First-principles data

At the PBE0@PBE level, Li2TaNbO6 (R3) shows a computed E_g of 6.14 eV. At the DFT-PBEsol level, rhombohedral ordered Ge1.5Si1.5N4 (R3) (ε_[0001] = -1.2%, uniaxial) shows a computed E_g of 3.05 eV. At the PW91 level, delta-molybdenum mononitride (P63mc) (ε_[0001] = +2%, uniaxial) shows a computed E_g of 0.00 eV. Experimentally, unstrained MoN (hexagonal, ordered, P63mc) has a band gap of 0 eV (a metal, no gap). According to hybrid DFT (HSE06), tetragonal ordered Sc0.5Al0.5N (P4/mmm) (under biaxial strain of -2.4% in the (100) plane) has a computed E_g of 1.59 eV. According to DFT (LDA), orthorhombic Co2MoTi (Cmmm) has a computed E_g of 0.00 eV. At the vdW-DF-C09 level, hexagonal NbInC2 (P63mc) (under biaxial strain of -1.2% in the (11-20) plane) shows a computed E_g of 0.29 eV. According to DFT-PBEsol, monoclinic V2TiAgO6 (Cm) (remark: doubtful: the gap is so narrow that the bands may be crossed or inverted) has a computed E_g of 0.03 eV. At the HSE06@PBE level, orthorhombic HgLi2GeO4 (C2221) (ε_[010] = +1.5%, uniaxial) shows a computed E_g of 2.97 eV.